Computed values

Calculations on the (111) face of CuZrF6 (copper(II) hexafluorozirconate) (P-1) (F termination above 2 F) with r²SCAN yield an onset of empty surface states below the bulk CB edge of 0.79 eV and a directionally averaged tensile surface stress of 0.8 N/m.
Calculations on the (10-2) surface of BiScSe3 (P21/m) (ending in Se over Se and Sc) with r2SCAN+rVV10 yield an onset of empty surface states below the bulk CB edge of 0.31 eV and a directionally averaged tensile surface stress of 0.7 N/m.
With r²SCAN, we obtain for a cotunnite-type strontium hydride(101) slab (SrH termination above H) an onset of empty surface states below the bulk CB edge of 0.20 eV and a directionally averaged tensile surface stress of -0.2 N/m.
Calculations on the (0001) face of BaB2O4 (barium borate) (R-3c) (Ba termination above B3O6) with r²SCAN yield an onset of empty surface states below the bulk CB edge of 0.20 eV and a directionally averaged tensile surface stress of -1.7 N/m.